According to r2SCAN, an O atom (bonded to 3 In at 2.03 to 2.24 Å) in amorphous oxide with a metal composition of In:Ga:Zn = 5:1:6 (quenched structure 6, no defects) (remark: such values missed their lab check; a learned potential made the glass) has a ¹⁷O quadrupole coupling C_Q (eQV_zz/h) of 4.59 MHz and a η (EFG) of 0.42.
At the r2SCAN level, an O atom (bonded to 1 In, 2 Ga and 1 Zn; 2.68 Å from the defect) at interstitial H (charge -1; as a hydroxyl; nearest metals Ga at 2.4 Å, Zn at 2.5 Å, In at 2.6 Å, Zn at 2.8 Å and Zn at 2.8 Å) in amorphous oxide with a metal composition of In:Ga:Zn = 1:3:2 (remark: such values missed their lab check; a learned potential made the glass; metals trap two of the electrons, and in HSE06 such forms are almost never as stable as charge +1) shows a ¹⁷O quadrupole coupling C_Q (eQV_zz/h) of -3.04 MHz and a η (EFG) of 0.61.
According to HSE06 on r²SCAN geometries, an O atom (bonded to 1 In and 3 Ga; 3.78 Å from the defect) at interstitial H (charge -1; as H on metal; nearest metals In at 1.8 Å, In at 1.8 Å, Ga at 3.0 Å, Ga at 3.1 Å and In at 3.3 Å) in amorphous In-Ga oxide (In:Ga = 2:1) (remark: such values missed their lab check; a learned potential made the glass; usually not the lowest form at this charge; the sign means little, as η is near 1) has a ¹⁷O quadrupole coupling C_Q (eQV_zz/h) of -2.08 MHz.
According to HSE06 on r²SCAN geometries, an O atom (bonded to 1 In and 2 Ga; 3.22 Å from the defect) at interstitial H (charge -1; as H on metal; nearest metals In at 1.8 Å, Ga at 1.9 Å, Ga at 2.6 Å, In at 2.7 Å and Ga at 3.2 Å) in amorphous In-Ga oxide (In:Ga = 1:2) (remark: such values missed their lab check; a learned potential made the glass; usually not the lowest form at this charge) has a ¹⁷O quadrupole coupling C_Q (eQV_zz/h) of 4.24 MHz.